compound; system; method; remark; Si 2p3/2 XPS binding energy referred to the vacuum level of the surface before adsorption and calibrated to a single measured peak [eV]; ΔBE(Si 2p3/2) vs. the substrate peak [eV]; initial-state term of ΔE_B(Si 2p3/2) relative to the substrate line [eV]; core-hole screening contribution to the Si 2p3/2 BE shift relative to the substrate signal [eV]
Si(100)-(2×1), with one H on each dimer atom; "surface Si atom (bonded to 3 Si, and to O of the adsorbate; level with the adsorbate-free surface's top heavy atom) beside reacted acetylacetone (enol) (turned into C5H9O2 (with H from the slab, on Si)), coverage 0.85 per nm²"; r2SCAN ΔSCF on r2SCAN+rVV10 geometries; other products may be lower; 104.74; 0.89; 0.54; 0.35